{"formula": "AlWN₂", "sg": "No. 194", "xc": "PBEsol", "density of states within about 0.2 eV of the Fermi energy [states/eV per atom]": 0.319}
{"formula": "BiNaO₂", "sg": "No. 166", "xc": "MACE-MPA-0 (machine-learned potential)", "lowest Γ-point phonon frequency excluding acoustic modes (imaginary reported as negative) [cm⁻¹]": -95.69}